Simulation summary

Q: What does PBE give for LaKSi4 [Pmmm] ((100) biaxial strain, ε = +3%)?
A: The volume per atom is 24.0 Å³ per atom.